We ran r²SCAN on the (10-14) Sc2CSe surface (space group R-3m) and found that its E_surf is 0.81 J m⁻². We ran r²SCAN on IrHg3O6 (space group C2/c) and found that its atomic volume is 14.4 A^3/atom. We ran r²SCAN on Mn4NbTi (space group P63mc) and found that its shear modulus μ is 99 GPa and its tensile modulus is 213 GPa. When GeSb2Se6 (space group P-1) (no spin) is calculated with r2SCAN+rVV10, the ΔH_f is -0.22 eV atom⁻¹. We ran HSE06 on Al5In3As8 (space group P-4) and found that its calculated direct band gap is 1.87 eV, its ρ is 4.51 g cm⁻³ and its energy above the convex hull of competing phases is 7 meV per atom. We ran r²SCAN on Re2MoNaO6 (space group P-1) and found that its total magnetic moment per atom is 0.00 μB per atom. We ran r²SCAN on GaSiO2 (space group P1) and found that its ρ is 3.57 g cm⁻³, its energy above the convex hull of competing phases is 64 meV per atom, its E_coh per atom is 5.50 eV atom⁻¹ and its electronic density of states at the Fermi level N(E_F) is 0.10 per eV per atom. We ran r2SCAN+rVV10 on Mo5O14Cl2 (space group P21) and found that its ρ is 4.11 g cm⁻³, its energy above the convex hull of competing phases is 8 meV per atom and its E_coh per atom is 5.44 eV atom⁻¹. When SnCo3Cu2S8 (space group R-3m) is calculated with r2SCAN+rVV10, the total magnetic moment per atom is 0.00 μB per atom. When InWBa3P4 (space group C2/c) is calculated with r²SCAN, the ρ is 5.15 g cm⁻³, the energy above the convex hull of competing phases is 52 meV per atom, the E_coh per atom is 4.27 eV atom⁻¹ and the electronic density of states at the Fermi level N(E_F) is 0.05 per eV per atom. When Mg2CaP2 (space group P-3m1) is calculated with r²SCAN, the ΔH_f is -1.15 eV atom⁻¹. We ran r²SCAN on NbZr2SrN5 (space group Pnma) and found that its ρ is 6.06 g cm⁻³ and its E_coh per atom is 6.37 eV atom⁻¹. We ran r²SCAN on AlGaMn2 (space group P4/mmm) and found that its ΔH_f is -0.28 eV atom⁻¹. We ran HSE06 on Al2WO6 (space group Pbcn) and found that its calculated E_gap is 4.02 eV. When VNb2O7 (space group C2) is calculated with r2SCAN+U+rVV10, the atomic volume is 13.2 A^3/atom. We ran r2SCAN+rVV10 on GaNi3P3 (space group Cm) and found that its ρ is 6.19 g cm⁻³, its energy above the convex hull of competing phases is 159 meV per atom, its E_coh per atom is 4.42 eV atom⁻¹ and its electronic density of states at the Fermi level N(E_F) is 0.35 per eV per atom.